Calculated properties

Within r2SCAN+U, Li2NbVO6 (C2) (ISPIN = 1) is found to have a formation energy of -2.56 eV per atom.
NaLi2F3 (Cmc21) was studied in r²SCAN, where its formation energy equals -3.04 eV per atom.
UFeSi2 (Pbcm) was studied in r²SCAN, where its volume equals 16.1 Å³ per atom.
Th3Ir4Si4 (Immm) was studied in r²SCAN, where its density equals 12.47 g/cm³, its cohesive energy equals 7.06 eV/atom and its states at Fermi level equals 0.631 per eV per atom.
ZrMnRu2 (Fm-3m) was studied in r²SCAN, where its formation energy equals -0.37 eV per atom.
In the lab, VBr2 (P-3m1) shows a density of 4.52 g/cm³ (CdI2 type, 293 K, pyknometry) and a cohesive energy of 3.81 eV per atom (heats of formation). VBr2 (P-3m1) was studied in r2SCAN+rVV10, where its density equals 4.64 g/cm³, its energy above competing phases equals -181 meV/atom and its cohesive energy equals 3.91 eV/atom.
LiClO2 (P42/ncm) was studied in r²SCAN, where its calculated band gap equals 3.04 eV.
D019 WIr3 (P63/mmc) was studied in r²SCAN, where its formation energy equals -0.37 eV per atom.